First-principles data

crystal  system  functional  shortest distance from the molecule's C to the surface's Ti [Å]  net Bader charge of the adsorbed molecule [e]
pristine TiN(100)  Mo(C6H6)2 adsorbed, A = 1.16 nm² per cell  r2SCAN+rVV10  3.10  -0.06